Computed values

sinoite (N2OSi2), point defect Ga(Si)
functional: DD-RSH-CAM
remark: a lower state may be missing; this method missed its lab check on levels
spectral width of the emission at T = 300 K (e⁻ capture, initial q = 0): 0.83 eV

gaseous MoCl5(NHtBu), name: (tert-butylamido)pentachloromolybdenum
functional: ωB97M-V without VV10//ωB97X-D3(BJ)
remark: not checked against measurements
mean static electronic polarizability ⟨α⟩: 28.5 Å^3